Computed values

## Ni8GeSi2 [Immm]
DFT (r2SCAN) results
nearest-neighbour bond length d(Ni–Si): 2.31 Å
nearest-neighbour bond length d(Ni–Ge): 2.42 Å